DFT results

r2SCAN gives wz-Al0.75Sc0.25N with a cation-site Ga concentration of 8.33% ((0001) film at +2% biaxial strain, one quasi-random Al32Sc12Ga4N48 cell, uniform polarization reversal through the layered hexagonal structure) a half the switched polarization along c of 106.5 μC/cm². PBEsol predicts that wz-ZnO with a cation-site Mg concentration of 33.3% ((0001) film at 0% biaxial strain, one quasi-random Zn32Mg16O48 cell, uniform polarization reversal through the layered hexagonal structure) has a half the switched polarization along c of 82.5 μC/cm². PBEsol gives wurtzite GaN with Sc on 41.7% of the cation sites ((0001) film at +3% biaxial strain, one quasi-random Ga28Sc20N48 cell, uniform polarization reversal through the layered hexagonal structure) a half the switched polarization along c of 90.0 μC/cm². r2SCAN+rVV10 predicts that wz-AlN with a cation-site B concentration of 16.7% (stress-free, one quasi-random Al40B8N48 cell, uniform polarization reversal through the layered hexagonal structure) has a half the switched polarization along c of 143.3 μC/cm², an average relative displacement of anions and cations on polarization reversal of 1.150 Å and an average dynamical charge per anion along the switching path of -2.97 e.